Calculated properties

We ran DFT-HSE06 on the complex formed by Al-site Li and Al-site Ti in wurtzite aluminum nitride (P6_3mc) (charge 0, spin 1/2, about Cs symmetry, nucleus: Li with 4 N at 1.94 to 2.34 Å, part of the defect, 2.34 Å from the atom with the most spin) and found that its smallest-magnitude principal component of the ⁷Li HFC tensor is -1.72 MHz, its A(⁷Li) principal value (middle in magnitude) is -9.95 MHz and its ⁷Li principal hyperfine coupling constant of largest magnitude is -10.3 MHz.